Calculations on Y single atom on pristine 2D hexagonal bilayer SiO₂, free-standing with HSE06+rVV10 on r²SCAN+rVV10 geometries (remark: the same calculation in r2SCAN+rVV10 missed its lab check; the path didn't fully converge) yield an energy relative to the free atom (at the transition state for passing through) of 0.96 eV.
With r²SCAN+rVV10, we obtain for one Zr atom on free-standing monolayer 1H-MoS2 with O in place of one S of the upper face (remark: this method missed its lab check) an energy relative to the free atom (at the transition state for passing through) of -1.05 eV, an energy relative to bulk Zr (at the transition state for passing through) of 4.91 eV and an energy relative to an adatom on the pristine sheet (at the transition state for passing through) of 1.91 eV.